When tetragonal TiScO [P4/nmm, #129] is calculated with SevenNet-0 (machine-learned potential), the softest optical mode frequency at q = 0 (negative if unstable) is 16.55 cm^-1. We ran PET-OMat-S (machine-learned potential) on trigonal Bi2CoO6 [P-31m, #162] and found that its bulk modulus B is 100 GPa. When Ru7Rh [Fmm2] is calculated with TPSS, the density of electronic states g(E) within roughly 0.2 eV on either side of the Fermi level is 0.820 states/eV per atom. When TiNbNi2Zn2 [P-3m1] is calculated with PBEsol, the (ρλ)_ab is 17.83 10⁻¹⁶ Ω m², the ρλ figure of merit for c-axis transport is 8.325 10⁻¹⁶ Ω m², the polycrystalline Poisson's ratio ν (Hill average) is 0.302, the longitudinal acoustic velocity (polycrystalline average) is 5.809 km/s, the polycrystalline transverse sound velocity is 3.094 km/s and the Debye temperature Θ_D from the average sound velocity is 436.2 K.